When the band of the bend of OH bonded to three Zn (the higher in wavenumber of 2 such; 4 modes per cell) at the reacting site before the step O-H* + HfCl4 → O-HfCl3* + HCl on hydroxylated wurtzite ZnO(0001), with 5.6 bridging OH per nm² (1.1 nm² cell) is calculated with r2SCAN+rVV10 (remark: such values missed their lab check in r2SCAN+rVV10; the slab has an unscreened polarization field), the ω_harm (lowest mode of the band) is 547 1/cm and the max. harmonic freq. in the band is 593 1/cm. When an O atom (in C7H12HfNO; bonded to H and Hf, and to Hf of the surface) of the adsorbed product of the step O-Hf(C5H5)(NMe2)2* + H2O → O-Hf(C5H5)(NMe2)(OH)* + HNMe2 (earlier: HfCp(NMe2)3 binds at O-H and loses NMe2 as HNMe2) on amorphous HfO2 with a surface OH density of 6.7 nm⁻² (coverage = 0.84/nm2) is calculated with PBEsol ΔSCF on r2SCAN+rVV10 geometries (remark: its lab check passed, but had no case like this; one small patch, and a learned potential made the glass; the product may have lower forms), the O 1s core ionization energy (relative to the vacuum level of the surface with no adsorbate, calibrated using one experimental peak) is 536.36 eV and the O 1s binding energy shift relative to the substrate peak is 1.85 eV. We ran rev-vdW-DF2 on the surface reaction Si2Cl6* → SiCl2SiCl3* + Cl* over IrSi(011), Si-terminated, axes b < a < c, with a preadsorbed P density of 10.2 per nm² (surface cell area 1.57 nm²) (remark: this method missed its lab check on clean surfaces' barriers; the saddle has no imaginary mode on a rigid slab; DFT didn't follow the whole path; it binds differently on the clean surface) and found that its change in transition-state energy from the clean surface, with both energies relative to the gas is -0.05 eV. We ran r2SCAN ΔSCF on r2SCAN+rVV10 geometries on a C atom (bonded to H and 2 C, and to Al of the surface) of intact adsorbed MgCp2 on Al2O3 (amorphous, 7.2 surface F per nm²) (coverage = 0.90/nm2) (remark: its lab check passed, but had no case like this; one small patch, and a learned potential made the glass; the surface is metastable, as it has a lower form; partly dissociated, with a bond stretched by over 18%; a bond of the surface opens) and found that its C 1s core ionization energy (relative to the vacuum level of the surface with no adsorbate, calibrated using one experimental peak) is 290.86 eV. When Hg_Si in 4H-silicon carbide (4H polytype, charge -1, spin 1/2, on the hexagonal site of Si, about C1 symmetry, nucleus: C with 3 Si at 1.84 to 1.85 Å and 1 Hg at 2.22 Å, with the most spin) is calculated with HSE06, the smallest-magnitude principal component of the carbon-13 HFC tensor is -0.34 MHz, the ¹³C hyperfine tensor eigenvalue with the second-largest absolute value is -0.53 MHz, the ¹³C hyperfine tensor eigenvalue with the largest absolute value is 114 MHz and the core contribution to A_iso(¹³C) is -44.5 MHz. When interstitial cobalt (Co_i) diffusion in niobium disilicide (P6222) is calculated with PBEsol on r2SCAN geometries (remark: not checked against measurements), the migration energy along [100] is 2.48 eV, the activation energy for migration in three dimensions is 2.53 eV and the solution energy at the highest saddle point, relative to bulk Co is 3.45 eV. When IrF6 adsorbed on the Ir(111) surface precovered with 21.3 × 10^14 B atoms/cm² (surface cell area 1.03 nm²) is calculated with r2SCAN+rVV10//rev-vdW-DF2 (remark: the same calculation in rev-vdW-DF2 missed its lab check on clean surfaces; the surface itself rearranges; an adsorbed state may be short-lived; the search may have missed a lower arrangement of the layer), the ΔE_ads (negative for stable adsorption) is -5.25 eV and the shift in adsorption energy vs. the clean surface (positive if weaker) is -2.34 eV. When the reaction Sc(N(CH3)2)3(g) + 3 SiH2I2(g) → ScSi(s) + 2 SiHI3(g) + 3 CH3NCH2(g) + 7/2 H2(g) is calculated with RPBE//rev-vdW-DF2 (remark: this method missed its lab check, putting depositions too far uphill), the electronic energy of reaction is 2.48 eV, the reaction free energy at 200 °C with each gas at 1 bar is -0.70 eV, the reaction free energy at 300 °C with each gas at 1 bar is -1.25 eV and the reaction free energy at 400 °C with each gas at 1 bar is -1.82 eV. When an O atom (neighbours Zn at 1.92 Å (which has 4 O), In at 2.07 Å (5 O), In at 2.10 Å (6 O), In at 2.42 Å (6 O); 1.86 Å from the defect) at an O vacancy (charge +2; the missing O was bonded to 3 In and 1 Zn; nearest metals Zn at 1.9 Å, In at 2.3 Å, In at 2.6 Å, In at 2.7 Å and In at 3.2 Å) in amorphous In-Zn-O with In:Zn = 2:1 (spectrum broadened by 1 eV, photon energies calibrated using the experimental ZnO peak) is calculated with r2SCAN with half a core hole (remark: such values missed their lab check; a learned potential made the glass), the photon energy at which the O K-edge absorption cross section first reaches 0.25 Mb is 531.76 eV, the normalized first moment of the O K-edge XAS spectrum over 528–548 eV is 538.47 eV, the location of the 1st of 3 maxima in the O K-edge absorption cross-section is 533.9 eV, the O K-edge photoabsorption peak location (no. 2 of 3) is 538.0 eV and the hν at O K-edge XAS peak 3 of 3 is 544.3 eV. We ran PBEsol on a single adatom of W on Ru(0001) with one quarter of its top-layer sites taken by Cr (remark: the added element's arrangement is assumed) and found that its shortest adatom–Ru bond length at the saddle point of the hop with the lowest activation energy is 2.27 Å, its z_TS − z_top(clean) for the lowest-barrier hop is 1.71 Å, its q_Bader at the saddle point of the easiest hop is 0.30 e and its abs(μ_spin) on the adatom (Hirshfeld, easiest-hop saddle) is 0.08 Bohr magnetons. When Sc:Hf0.25Zr0.75O2 in the antipolar Pbca phase, 6.25 cation% Sc, with compensating V_O on 1.56% of O sites (cell and ions relaxed to zero stress, single Zr23Hf7Sc2O63 SQS cell) is calculated with HSE06 on r2SCAN+rVV10 geometries (remark: not checked against measurements), the ΔE relative to the polar Pca2_1 phase is -6.0 meV per formula unit. When the reaction O-GaCl2* + H2O → O-GaCl(OH)* + HCl (co-reactant's ligand exchange; following O-H* + GaCl3 → O-GaCl2* + HCl; the grafted Ga is bonded to one O and one OH of the surface) on (101)-oriented alpha-cristobalite SiO2 with a silanol number of 4.9 OH/nm2 (all single silanols) (1.63 nm² supercell) is calculated with transition-state theory on RPBE//r2SCAN+rVV10 (remark: r2SCAN+rVV10 missed its lab check on barriers; a higher saddle may lie on the way), the base-10 logarithm of the forward reaction rate (s⁻¹ per vacant site) for the gaseous reactant at 1 Torr and 200 °C is -7.8, the base-10 logarithm of the forward reaction rate (s⁻¹ per vacant site) for the gaseous reactant at 1 Torr and 300 °C is -6.1, the base-10 logarithm of the forward reaction rate (s⁻¹ per vacant site) for the gaseous reactant at 1 Torr and 400 °C is -5.0, the log10 surface reaction rate constant (s⁻¹, from the adsorbed state, 100 °C) is -5.4, the log10 surface reaction rate constant (s⁻¹, from the adsorbed state, 200 °C) is -1.6 and the log10 surface reaction rate constant (s⁻¹, from the adsorbed state, 300 °C) is 0.9. We ran transition-state theory on HSE06-D3(BJ)//r2SCAN+rVV10 on the etch step (*Ge)GeCl3 + HF(g) → *GeH + GeCl3F(g) (HF breaking the last Ge-Ge back bond) on Ge(111) surface with each topmost Ge atom bonded to one H atom (1.25 nm² surface cell) (remark: r2SCAN+rVV10 missed its lab check on barriers) and found that its base-10 logarithm of the reaction rate in s⁻¹ per unoccupied site, starting from the gaseous reactant at 1 Torr and 25 °C is -33.7, its base-10 logarithm of the reaction rate in s⁻¹ per unoccupied site, starting from the gaseous reactant at 1 Torr and 250 °C is -18.1, its base-10 logarithm of the reaction rate in s⁻¹ per unoccupied site, starting from the gaseous reactant at 1 Torr and 600 °C is -9.7, its log10 of the elementary-step rate constant in s⁻¹ from the adsorbed state at T = 25 °C is -27.9 and its log10 of the elementary-step rate constant in s⁻¹ from the adsorbed state at T = 250 °C is -11.0. When vacancy-assisted nickel migration in rhodium silicide (Pnma) (at a Rh lattice site with a paired Rh vacancy, cell axes ordered b < a < c) is calculated with r²SCAN (remark: not checked against measurements; activation energies built on it missed their lab check), the migration energy along [010] is 2.78 eV, the upper bound on the migration barrier within the (001) plane is 3.22 eV, the upper bound on the 3D migration barrier is 3.35 eV and the highest transition-state energy among the impurity hops, referenced to the ground-state impurity–vacancy complex is 2.78 eV. When a Ga atom (bonded to 4 O; 2.97 Å from the defect) at interstitial H (charge -1; as H on metal; nearest metals Ga at 1.6 Å, Zn at 2.4 Å, Ga at 2.8 Å, Zn at 2.9 Å and Ga at 3.0 Å) in amorphous In-Ga-Zn-O (In:Ga:Zn = 1:4:1) is calculated with r²SCAN (remark: such values missed their lab check; a learned potential made the glass; usually not the lowest form at this charge; the sign means little, as η is near 1), the gallium-71 quadrupolar coupling C_Q is 12.9 MHz and the EFG tensor asymmetry is 0.93. When a Ga atom (bonded to 5 O; 3.41 Å from the defect) at an O vacancy holding one H (charge +1; as H on metal; the missing O was bonded to 1 In and 3 Ga; nearest metals Ga at 1.9 Å, Ga at 1.9 Å, Ga at 2.2 Å, In at 2.3 Å and Ga at 3.4 Å) in amorphous In-Ga-O with In:Ga = 1:2 is calculated with r²SCAN (remark: such values missed their lab check; a learned potential made the glass), the gallium-71 quadrupolar coupling C_Q is -18.9 MHz and the EFG tensor asymmetry is 0.84.